Task: estimate the rev-vdW-DF2 result for Sn2Hg2Sr (space group #139).
Answer: mean density of states in a window of roughly ±0.2 eV centred on EF 0.322 states/eV per atom

Task: estimate the DFT (PBEsol) result for KHgSb (space group P63/mmc).
Answer: C44 9.14 GPa, isotropic Poisson ratio (VRH) 0.255, polycrystalline longitudinal sound velocity 2.697 km/s, polycrystalline transverse sound velocity 1.547 km/s and Debye temperature from elastic constants 158.1 K

Q: What does MACE-MPA-0 (machine-learned potential) give for AgBi2Sc3Se8 (space group #160) (remark: without LO-TO splitting)?
A: The highest phonon wavenumber at q = 0 (without LO–TO splitting) is 238 cm⁻¹.

Task: estimate the DFT (PBEsol) result for InHgRbF6 (space group #149).
Answer: Voigt–Reuss–Hill shear modulus 9.12 GPa, VRH-averaged elastic modulus E 24.50 GPa, C11 54.68 GPa, C12 37.57 GPa and C13 17.23 GPa